Calculated properties

Within DFT (PBEsol), Zn on Ti sites of the (011) twin boundary in the C54 polymorph of TiSi2 (0.88 solute atoms per square nanometre, a-axis shortest, c-axis longest) (remark: not checked against measurements) is found to have a segregation energy relative to the equivalent site in bulk TiSi2 (negative if bound), most stable site of -0.60 eV.